First-principles data

formula  space group  system  theory  remark  result  measured
PtIr  Pmmn  -  r²SCAN  -  λ 0.400; electron MFP at room temperature 6.599 nm  -
Ta2RuAl  Immm  with the lattice vectors of Mo2RuAl  GGA-PBEsol  -  λ 0.455; electron MFP at room temperature 6.511 nm  -
MgAgInAl  Cm  with the lattice vectors of MgAgInGa  GGA-PBEsol  -  λ 0.306; electron MFP at room temperature 17.12 nm  -
NbMo  Fd-3m  with the lattice vectors of VMo  r²SCAN  -  λ 0.308; electron MFP at room temperature 16.95 nm  -
TiAl2Si  Cmcm  -  r²SCAN  -  λ 0.325; electron MFP at room temperature 6.917 nm  -
Pt (platinum)  Fm-3m  -  GGA-PBEsol  -  λ 0.524; electron MFP at room temperature 5.992 nm  electron–phonon coupling constant 0.6 (empirical, from tunnelling, Tc and specific heat)
AgAl  Pm  -  r²SCAN  -  λ 0.344; electron MFP at room temperature 12.55 nm  -
WMo5  C2/m  -  GGA-PBEsol  -  λ 0.395; electron MFP at room temperature 12.95 nm  -
AlAgCu2  P2/m  on the lattice of NiAgCu2  r²SCAN  -  λ 0.266; electron MFP at room temperature 18.94 nm  -
ZrRhPtPd  Pmmm  -  r²SCAN  -  λ 0.316; electron MFP at room temperature 7.857 nm  -
CoNiGeSi  Pmn2_1  with the lattice vectors of IrNiGeSi  GGA-PBEsol  -  λ 0.281; electron MFP at room temperature 5.674 nm  -
La3YO  Pm-3m  with the lattice vectors of La3InO  GGA-PBEsol  -  λ 0.795; electron MFP at room temperature 5.165 nm  -
NbMoW  Imma  -  r²SCAN  doubtful  λ 1.277; electron MFP at room temperature 1.481 nm  -
LuCu2In  Fm-3m  with the lattice vectors of LuAu2In  r²SCAN  -  λ 0.642; electron MFP at room temperature 5.398 nm  -
SrMgGaAl2  Imm2  -  r²SCAN  -  λ 0.230; electron MFP at room temperature 17.27 nm  -
ScNi4In  F-43m  -  GGA-PBEsol  -  λ 0.238; electron MFP at room temperature 5.066 nm  -
Nb2Ti2CN3  P2/m  -  r²SCAN  -  λ 0.712; electron MFP at room temperature 3.215 nm  -
MgLaScIn  F-43m  -  r²SCAN  -  λ 0.289; electron MFP at room temperature 4.102 nm  -
MoRh2  Immm  -  r²SCAN  -  λ 0.871; electron MFP at room temperature 3.711 nm  -
AgCu  Pm-3m  on the lattice of PdCu  GGA-PBEsol  -  λ 0.192; electron MFP at room temperature 36.22 nm  -
B4N3As  P3m1  +2.4% (0001) biaxial strain  GGA-PBEsol  doubtful  λ 0.656  -
MgTiPtCu  F-43m  with the lattice vectors of MgTiPtPd  r²SCAN  -  λ 0.580; electron MFP at room temperature 2.614 nm  -
TiHf2NbC4  Pmm2  -  r²SCAN  -  λ 0.452; electron MFP at room temperature 7.685 nm  -
PtGaGe  F-43m  -  r²SCAN  doubtful: two programs disagree under PBEsol  λ 0.641  -
LaTiC  Pmmn  -  r²SCAN  -  λ 0.855; electron MFP at room temperature 1.954 nm  -
PtNi3Ge2Si2  Amm2  -  r²SCAN  -  λ 0.304; electron MFP at room temperature 10.71 nm  -
CaYIr4  F-43m  -  GGA-PBEsol  doubtful  λ 1.544; electron MFP at room temperature 1.427 nm  -
HfPdAgAl  F-43m  with the lattice vectors of HfPdAgIn  GGA-PBEsol  -  λ 0.775; electron MFP at room temperature 3.199 nm  -
NbRu2Al  Fm-3m  -  GGA-PBEsol  doubtful  λ 0.066; electron MFP at room temperature 33.24 nm  -
Ru3Rh2Al5  P2/m  with the lattice vectors of Ru3Ni2Al5  GGA-PBEsol  -  λ 0.253; electron MFP at room temperature 12.64 nm  -
V4CN3  Cmm2  -  r²SCAN  -  λ 0.360; electron MFP at room temperature 4.099 nm  -
Au7Rh  Fm-3m  with the lattice vectors of Ir7Rh  r²SCAN  -  λ 0.120; electron MFP at room temperature 29.63 nm  -